ZnGa₂SiP₄ (Pmc2₁) | r2SCAN+rVV10 | ρ 3.81 g/cm^3 | E_coh per atom 3.79 eV/atom
Na₂Li₄Br₃Cl₃ (P1) | r2SCAN | ρ 2.33 g/cm^3 | signed distance to the hull of all other phases (positive above) 32 meV per atom | E_coh per atom 3.26 eV/atom
TaO₂I (Cmcm) | r2SCAN+rVV10 | ρ 7.41 g/cm^3 | signed distance to the hull of all other phases (positive above) -22 meV per atom | E_coh per atom 6.25 eV/atom
LiHfS₂ (P-3m1) | r2SCAN+rVV10 | ρ 6.06 g/cm^3 | signed distance to the hull of all other phases (positive above) 26 meV per atom | E_coh per atom 5.34 eV/atom | D(EF) 0.29 per eV per atom
NaTlO (R-3m) | r2SCAN+rVV10 | ρ 7.35 g/cm^3 | signed distance to the hull of all other phases (positive above) 56 meV per atom | E_coh per atom 3.15 eV/atom
AlBC₂ (R-3m) | r2SCAN | ρ 2.91 g/cm^3 | signed distance to the hull of all other phases (positive above) 878 meV per atom | E_coh per atom 5.53 eV/atom | D(EF) 0.26 per eV per atom
ZrVSb (P-3m1) | r2SCAN | ρ 7.50 g/cm^3 | signed distance to the hull of all other phases (positive above) 152 meV per atom | E_coh per atom 4.73 eV/atom | D(EF) 0.48 per eV per atom
infinite-layer SrFeO2 (P4/mmm) | r2SCAN+rVV10 | ρ 5.37 g/cm^3 | E_coh per atom 5.43 eV/atom
RuPd3Al4 (Im-3m) | r2SCAN | ρ 7.90 g/cm^3 | signed distance to the hull of all other phases (positive above) 40 meV per atom | E_coh per atom 4.99 eV/atom | D(EF) 0.41 per eV per atom
AcGaO3 (R-3c) | r2SCAN | ρ 9.30 g/cm^3 | E_coh per atom 5.94 eV/atom
Sr3Cu2O4Br2 (I4/mmm) | vdW-DF-cx | ρ 5.45 g/cm^3 | signed distance to the hull of all other phases (positive above) -4 meV per atom | D(EF) 0.14 per eV per atom
KGa4 (I4/mmm) | r2SCAN | ρ 4.94 g/cm^3 | E_coh per atom 2.63 eV/atom | D(EF) 0.27 per eV per atom
SrZnSb₂ (P2₁/m) | r2SCAN+rVV10 | ρ 5.97 g/cm^3 | signed distance to the hull of all other phases (positive above) -13 meV per atom | E_coh per atom 3.00 eV/atom | D(EF) 0.05 per eV per atom
NaLi₂Cu₂P₂ (P6₃mc) | r2SCAN | ρ 3.39 g/cm^3 | signed distance to the hull of all other phases (positive above) 30 meV per atom | E_coh per atom 3.20 eV/atom | D(EF) 0.15 per eV per atom
ScHf₂Si₂ (P4/mbm) | r2SCAN | ρ 8.36 g/cm^3 | signed distance to the hull of all other phases (positive above) 54 meV per atom | E_coh per atom 6.00 eV/atom | D(EF) 0.64 per eV per atom
Y₃ScS₂Cl₄ (P3m1) | r2SCAN+rVV10 | ρ 3.73 g/cm^3 | signed distance to the hull of all other phases (positive above) 9 meV per atom | E_coh per atom 5.22 eV/atom | D(EF) 0.37 per eV per atom
Rb₂BaF₄ (I-42d) | r2SCAN | ρ 4.73 g/cm^3 | E_coh per atom 4.42 eV/atom
CsAgMoS₄ (I-4) | r2SCAN+rVV10 | ρ 4.03 g/cm^3 | signed distance to the hull of all other phases (positive above) 44 meV per atom | E_coh per atom 3.97 eV/atom
YCd2 (P6/mmm) | r2SCAN | ρ 7.14 g/cm^3 | signed distance to the hull of all other phases (positive above) -36 meV per atom | E_coh per atom 2.48 eV/atom | D(EF) 0.62 per eV per atom
KSn2F5 (P3) | r2SCAN | ρ 4.17 g/cm^3 | signed distance to the hull of all other phases (positive above) 7 meV per atom | E_coh per atom 4.07 eV/atom
MnBr2 (P-3m1) | r2SCAN+U | ρ 4.17 g/cm^3; vs measured: density 4.38 g/cm³ (hexagonal)
Li3Si (Fm-3m) | r2SCAN | ρ 1.39 g/cm^3 | signed distance to the hull of all other phases (positive above) 57 meV per atom | E_coh per atom 2.57 eV/atom | D(EF) 0.33 per eV per atom
Rb₃SbCl₆ (Fm-3m) | r2SCAN+rVV10 | ρ 2.72 g/cm^3 | E_coh per atom 3.08 eV/atom
GePS (Cmcm) | r2SCAN | ρ 3.12 g/cm^3 | signed distance to the hull of all other phases (positive above) 107 meV per atom | E_coh per atom 3.53 eV/atom
BiSe2 (C2/m) | r2SCAN+rVV10 | ρ 7.00 g/cm^3 | signed distance to the hull of all other phases (positive above) 123 meV per atom | E_coh per atom 2.89 eV/atom
CeHg2O2F4 (P-3m1) | r2SCAN+rVV10 | ρ 8.70 g/cm^3 | E_coh per atom 4.02 eV/atom
Cs₂BaMgCl₆ (Fm-3m) | r2SCAN+rVV10 | ρ 3.30 g/cm^3 | signed distance to the hull of all other phases (positive above) 50 meV per atom | E_coh per atom 3.85 eV/atom
NaMgF₃ (Pnma) | r2SCAN | ρ 3.12 g/cm^3 | signed distance to the hull of all other phases (positive above) -24 meV per atom | E_coh per atom 4.60 eV/atom; vs measured: density 3.058 g/cm³ (neighborite, perovskite type, Pcmn, X-ray density)
Li₂NiP₂ (P4/mbm) | r2SCAN | ρ 3.33 g/cm^3 | signed distance to the hull of all other phases (positive above) -11 meV per atom | E_coh per atom 3.60 eV/atom | D(EF) 0.29 per eV per atom
PbGa₂Br₄ (Cmmm) | r2SCAN+rVV10 | ρ 4.74 g/cm^3 | signed distance to the hull of all other phases (positive above) 123 meV per atom | E_coh per atom 2.85 eV/atom
Na₂LiVS₄ (I-42m) | r2SCAN | ρ 2.37 g/cm^3 | signed distance to the hull of all other phases (positive above) 38 meV per atom | E_coh per atom 3.74 eV/atom
NiNbTe₅ (Cmcm) | r2SCAN+rVV10 | ρ 7.04 g/cm^3 | signed distance to the hull of all other phases (positive above) -17 meV per atom | E_coh per atom 3.83 eV/atom | D(EF) 0.27 per eV per atom